[r²SCAN] NaICl₂ (R3̄m, rhombohedral): directionally averaged hole effective mass (harmonic mean) = 1.745 mₑ
[GGA-PBEsol] Al₂PBi (Pmc2₁, orthorhombic) (remark: doubtful: the gap is so narrow that the bands may be inverted): directionally averaged hole effective mass (harmonic mean) = 0.250 mₑ